Simulation summary

compound & case & functional & remark & result \\
\hline
dehydrated a-SiO$_2$ (1.4 free OH nm⁻², strained and exposed Si) & reaction SiHCl3 → SiHCl2* + Cl* (opening one of the surface's Si-O bonds), supercell area of 1.45 nm² & r2SCAN+rVV10 & this method missed its lab check on barriers; one patch of a glass that a learned potential made; the slab has a lower form & energy barrier with respect to the adsorbed state 0.34 eV; apparent barrier (transition state vs. separated reactants) -0.23 eV \\
Si$_{0.5}$Ge$_{0.5}$(100) surface with OH on the Si atom and H on the Ge atom of every dimer, on alternating sides of the dimer row & etch step (*Ge)(*GeH)(*Si)Si(OH) + H2O(g) + H2O(g) → (*Ge)(*Si)Si(OH)2 + *GeH2 + H2O(g) (H2O breaking the Si-Ge dimer bond, with a second H2O as the proton's relay), scission of the 2.46 Å bond at the Si center initially coordinated by one O (1.66 Å), one Si (2.36 Å) and two Ge (2.40, 2.46 Å), 1.22 nm² cell & rev-vdW-DF2//r2SCAN+rVV10 & r2SCAN+rVV10 missed its lab check on barriers; a higher saddle may lie on the way; one random arrangement of the alloy & reaction barrier measured from the adsorbed initial state 1.00 eV; E(TS) − E(separated reactants) -0.23 eV; transition-state energy relative to the adsorbed products 1.31 eV \\
amorphous Si$_3$N$_4$ with surface densities of 4.3 NH$_2$ and 4.3 NH per nm² & reaction BuSH → SBu* + H* (by S-H scission, opening one of the surface's Si-N bonds; BuSH = butanethiol), supercell area of 1.16 nm² & HSE06-D3(BJ)//r2SCAN+rVV10 & r2SCAN+rVV10 missed its lab check on barriers; its edge-sharing tetrahedra may be unusually reactive; one patch of a glass that a learned potential made; the slab has a lower form & energy barrier with respect to the adsorbed state 0.73 eV; apparent barrier (transition state vs. separated reactants) -0.15 eV \\
amorphous HfO$_2$ with 6.7 OH/nm² & reaction OH* + ethanedithiol → C2H5S2* + H2O (ethanedithiol = 1,2-ethanedithiol), supercell area of 1.19 nm² & ωB97M-V//r2SCAN+rVV10 & r2SCAN+rVV10 missed its lab check on barriers; a lower path may exist; one patch of a glass that a learned potential made & energy barrier with respect to the adsorbed state 0.71 eV; apparent barrier (transition state vs. separated reactants) -0.50 eV \\
bare W(110) & reaction iPrOH → OiPr* + H* (by O-H scission; iPrOH = isopropanol), 1.13 nm² cell & r2SCAN+rVV10 & this method missed its lab check on barriers & energy barrier with respect to the adsorbed state 0.28 eV; apparent barrier (transition state vs. separated reactants) -0.94 eV \\
H-precovered AlN(0001), reaction site excepted & reaction GaH(g) + NH2* → NH(GaH2)* (insertion in a surface bond) at a surface Al atom, H on 3 of every 4 surface atoms, including a neighbouring Al, 1.00 nm² slab cell & RPBE//r2SCAN+rVV10 & not checked against measurements; a lower path may exist; the surface rearranged as it relaxed & activation energy with respect to the adsorbed reactant 2.83 eV; apparent activation energy (TS relative to the separated reactants) 0.84 eV; backward reaction barrier 2.19 eV \\
Si(111), with one CH3 on each top Si atom & etch step (*Si)3Si(CH3) + HF(g) → (*Si)3SiF + CH4(g) (HF replacing CH3), 1.15 nm² cell & RPBE//r2SCAN+rVV10 & r2SCAN+rVV10 missed its lab check on barriers & reaction barrier measured from the adsorbed initial state 2.35 eV; E(TS) − E(separated reactants) 2.33 eV; transition-state energy relative to the adsorbed products 3.92 eV \\
hydroxylated (0001) surface of wurtzite-type ZnO, bearing 5.6 bridging OH groups per square nanometre & reaction O-H* + MoO2Cl2 → O-MoO2Cl* + HCl (first ligand exchange), surface supercell of 1.08 nm² & rev-vdW-DF2//r2SCAN+rVV10 & r2SCAN+rVV10 missed its lab check on barriers; a higher saddle may lie on the way; a more strongly bound state lies off this path; other bonds change too; the polar slab has an unscreened field & activation energy with respect to the adsorbed reactant 1.35 eV; effective energy barrier including the desorption step (largest climb from any state to any later state) 1.35 eV \\
InP (001) (clean, 2x4 mixed-dimer reconstruction) & reaction AsH3(g) → AsH2* + H* (dissociative adsorption; AsH2 goes to the In atom and H to the P atom) at the two atoms of one dimer (bare In and bare P), surface supercell of 2.77 nm² & RPBE//r2SCAN+rVV10 & r2SCAN+rVV10 missed its lab check on barriers & activation energy with respect to the adsorbed reactant 0.67 eV; apparent activation energy (TS relative to the separated reactants) 0.70 eV; backward reaction barrier 1.40 eV \\
(110)-oriented rutile TiO$_2$ with a bare surface & ligand transfer O* + SOCl2 → O-SOCl* + Cl*, which hands Cl to a top Ti atom (originally bonded to 5 O), cell area 1.15 nm² & ωB97M-V//r2SCAN+rVV10 & not checked against measurements; sensitive to the slab's thickness & reaction barrier with respect to the adsorbed reactant 0.50 eV; energy of the transition state relative to the isolated reactants -0.61 eV; backward reaction barrier 1.72 eV; overall barrier (largest rise from any state to a later one) 0.50 eV \\
GeO$_2$ (amorphous) & reaction Ge-O + H2O → Ge-OH + H-O of one molecule with one Ge-O bond, at the bond giving the lowest saddle point located & rev-vdW-DF2 on r2SCAN+rVV10 geometries & barely checked against measurements; a learned potential made the glass; probably about 0.2 eV too low, to judge by coupled cluster on molecules & barrier to reaction from the molecule's energetically most favourable state beside the bond 0.47 eV \\
Hf$_2$Si$_2$O$_5$N$_2$ (amorphous) & reaction Si-N + H2O → Si-OH + H-N of one molecule with one Si-N bond, one bond picked for low TS energy, r = 1.69 Å, attacked Si coordination: 3 O + 1 N, leaving N coordination: 1 Si + 3 Hf (95°, 97°, 138° to the bond) & r2SCAN on r2SCAN+rVV10 geometries & barely checked against measurements; a learned potential made the glass; other bonds change too; probably about 0.2 eV too low, to judge by coupled cluster on molecules; the search is unsure in glasses with a metal; includes the molecule's move from another atom, where it may react more easily; the attacked bond doesn't fully break & barrier to reaction from the molecule's energetically most favourable state beside the bond 0.82 eV \\
amorphous Al$_2$O$_3$ with 7.2 OH/nm² & reaction nPrCOOH → C4H7O2* + H* (by O-H scission; nPrCOOH = butanoic acid), supercell area of 1.11 nm² & rev-vdW-DF2//r2SCAN+rVV10 & r2SCAN+rVV10 missed its lab check on barriers; one patch of a glass that a learned potential made; the slab has a lower form & energy barrier with respect to the adsorbed state 0.31 eV; apparent barrier (transition state vs. separated reactants) -1.09 eV \\
stepped 4H-SiC(000-1) surface with bilayer steps, H-terminated except at the reaction site & reaction SiH3* → SiH2* + H* (decomposition of an adsorbed fragment; the group's H moves to a surface Si atom that is two bonds from its site) at two neighbouring atoms of a step's edge (Si-SiH3 and bare Si), surface supercell of 2.62 nm² & ωB97M-V//r2SCAN+rVV10 & r2SCAN+rVV10 missed its lab check on barriers & activation energy E$_a$ 0.65 eV; backward reaction barrier 0.80 eV \\
F-covered Nb(110) (3.3 F atoms per nm² on the terrace) & etch step *NbOF2 + *F → NbOF3(g) (the Nb is an adatom, and takes F from the terrace), cell area 1.23 nm² & rev-vdW-DF2//r2SCAN+rVV10 & not checked against measurements; its electronic state is in doubt & energy barrier 0.60 eV; E$_{TS}$ − E$_{products}$(ads) 0.28 eV; overall activation barrier including product desorption (maximum energy increase from any state to a subsequent one) 3.22 eV \\
Cu (111), bare & reaction CH3S* → CH3* + S* at a full inhibitor layer of methanethiol (bound by MeSH → CH3S* + ½ H2; 6.1 per nm²), supercell area of 1.48 nm² & r2SCAN+rVV10 & this method missed its lab check on layers' densities and losses & reaction barrier 1.35 eV \\
amorphous Si$_{44}$N$_{62}$H$_{26}$ (a model of SiN:H at 20 at.% H concentration) & reaction Si-N + H2O → Si-OH + H-N of one molecule with one Si-N bond, avg. over 3 typical bond sites & rev-vdW-DF2 on r2SCAN+rVV10 geometries & barely checked against measurements; the glass is a bond-switching model; probably about 0.2 eV too low, to judge by coupled cluster on molecules; many such bonds gave no path; at some sites the attacked bond doesn't fully break & barrier to reaction from the molecule's energetically most favourable state beside the bond 1.91 eV \\
hydrogen-passivated (2×1) reconstruction of the germanium (001) surface, outside the reaction site & reaction Si3H8(g) → Si2H5* + SiH3* (dissociative adsorption) at the two atoms of one dimer (bare Ge and bare Ge), surface supercell of 2.56 nm² & rev-vdW-DF2//r2SCAN+rVV10 & r2SCAN+rVV10 missed its lab check on barriers; one fragment hasn't reached its own site & activation energy with respect to the adsorbed reactant 0.34 eV; apparent activation energy (TS relative to the separated reactants) -0.14 eV; overall energy barrier (largest rise from any state to a later one) 0.34 eV \\
w-CoO(0001) with a bridging OH density of 5.7 × 10¹⁴ cm⁻² (Co native oxide model) & reaction O-H* + RuCp2 → O-Ru(C5H5)* + CpH (RuCp2 = bis(cyclopentadienyl)ruthenium), supercell area of 1.40 nm² & r2SCAN+rVV10 & this method missed its lab check on barriers & energy barrier with respect to the adsorbed state 1.75 eV; apparent barrier (transition state vs. separated reactants) 0.98 eV \\
otherwise clean Ge(001)-2×1 & reaction H* + Cl* → HCl(g) (recombinative desorption) at the two atoms of one dimer (Ge-H and Sn-Cl), 2.56 nm² cell & r2SCAN+rVV10 & this method missed its lab check on barriers; the reference surface relaxed to a lower form & activation energy E$_a$ 1.60 eV; barrier for the back reaction of the adsorbed products 0.05 eV; effective energy barrier including the desorption step (largest climb from any state to any later state) 1.79 eV \\
bare Co(0001) & etch step HF(g) → F (on 3 Co) + H (on 3 Co) (HF breaking its H-F bond), 0.84 nm² cell & r2SCAN+rVV10 & not checked against measurements & reaction barrier with respect to the adsorbed reactant 0.52 eV; energy of the transition state relative to the isolated reactants 0.27 eV; backward reaction barrier 1.59 eV; overall barrier (largest rise from any state to a later one) 0.52 eV \\
unpassivated clean GaAs(110) surface & reaction Mg(C5H5)2(g) → MgC5H5* + C5H5* (dissociative adsorption; MgC5H5 goes to the As atom and C5H5 to the Ga atom) at two bonded surface atoms (bare Ga and bare As), surface supercell of 1.35 nm² & RPBE//r2SCAN+rVV10 & r2SCAN+rVV10 missed its lab check on barriers; the saddle covers only part of the step & activation energy with respect to the adsorbed reactant 0.74 eV; apparent activation energy (TS relative to the separated reactants) 1.05 eV; backward reaction barrier 0.45 eV; overall energy barrier (largest rise from any state to a later one) 1.05 eV \\
otherwise H-covered GaN(000-1) & reaction CH3* + H* → CH4(g) (recombinative desorption) at two neighbouring top atoms (N-CH3 and N-H), H on three top atoms in four, 1.05 nm² cell & rev-vdW-DF2//r2SCAN+rVV10 & r2SCAN+rVV10 missed its lab check on barriers; a higher saddle may lie on the way; a spin crossing wasn't calculated; the saddle covers only part of the step & activation energy E$_a$ 3.99 eV \\
bare Mo(110) & reaction SiMe2(nBu)(NMe2) → C8H20NSi* + H* (by C-H scission; SiMe2(nBu)(NMe2) = butyl(dimethylamino)dimethylsilane), 1.12 nm² cell & rev-vdW-DF2//r2SCAN+rVV10 & r2SCAN+rVV10 missed its lab check on barriers; crowded by its periodic images & energy barrier with respect to the adsorbed state 0.42 eV; apparent barrier (transition state vs. separated reactants) -0.98 eV \\